Calculated properties

Calculations on the (100) facet of Pd4Au2Cu5 [C2/m, No. 12] (film 12.8 angstroms in thickness) with DFT (r2SCAN) yield a WF of 4.69 eV.
Calculations on Sr2Pt2InSn3 [P1, No. 1] with DFT (PBEsol) yield a calculated band gap of 0.00 eV.
Calculations on rock-salt ScP [Fm-3m] with HISS yield a near-Fermi-level density of states (DOS, window half-width ≈ 0.4 eV) of 0.056 states/eV per atom.
With hybrid DFT (HSE06), we obtain for Al5PAs2Sb2 [R3m, No. 160] a calculated largest eigenvalue gap in the neighborhood of the Fermi level of 1.265 eV and a calculated energy of the lowest unoccupied state relative to the highest occupied state of 1.265 eV.